* α-quartz SiO2(10-10) with 7.6 vicinal silanols per nm², etch step (*O)3Si(OH) + HF(g) → (*O)2SiF(OH) + *OH (HF breaking the Si-O back bond, with a neighbouring group of the surface as the proton's relay), 1.31 nm² cell: rev-vdW-DF2//r²SCAN+rVV10 (remark: not checked against measurements) E_ads = E(surface + reactant) − E(surface) − E(reactant) -0.63 eV, product energy minus the sum of the isolated reactant energies -0.08 eV, net energy change from non-interacting reactants to product at the preferred site among those tested -0.36 eV
* Ge(110) with a single hydrogen atom chemisorbed on each first-layer germanium atom, etch step F2(g) → 2 F (together on the site's own Ge), with the surface's Ge-Ge (the named bond) and Ge-F parted, and Ge-F formed (the first reaction of F2 near the Ge-Ge back bond of (*Ge)(*GeH)2GeF), lateral cell size: 1.36 nm²: HSE06-D3(BJ)//r²SCAN+rVV10 with a ωB97M-V cluster correction (remark: not checked against measurements; its electronic state is in doubt) E_ads = E(surface + reactant) − E(surface) − E(reactant) -0.04 eV
* (101̄0) surface of β-Si₃N₄ terminated by NH₂ (4.5 nm⁻²) and NH (4.5 nm⁻²), etch step (*N)3Si(OH) + H2O(g) → (*N)2Si(OH)2 + *NH (H2O breaking the Si-N back bond, with a neighbouring group of the surface as the proton's relay), lateral cell size: 1.32 nm²: HSE06-D3(BJ)//r²SCAN+rVV10 (remark: not checked against measurements) E_ads = E(surface + reactant) − E(surface) − E(reactant) -0.60 eV, product energy minus the sum of the isolated reactant energies -0.16 eV, net energy change from non-interacting reactants to product at the preferred site among those tested -0.27 eV
* Si(100)-(2×1):H with one H per dimer atom, etch step (*Si)2(*SiH)SiH + HCl(g) → (*Si)2SiHCl + *SiH2 (HCl breaking the Si-Si dimer bond; biaxially strained by +2%), lateral cell size: 1.23 nm²: r²SCAN+rVV10 (remark: not checked against measurements) E_ads = E(surface + reactant) − E(surface) − E(reactant) -0.20 eV